1. m-HfO2, Ba_Hf-Ta_Hf associate, charge -2, spin 1/2, about C1 symmetry, nucleus: Ba with 7 O at 2.36 to 2.59 Å, part of the defect, 3.35 Å from the atom with the most spin: r²SCAN on HSE06 geometries (remark: the isotropic part lacks core polarization) isotropic ¹³⁷Ba hyperfine coupling a -3.45 MHz, axial ¹³⁷Ba hyperfine coupling b (A∥ = a + 2b) 0.50 MHz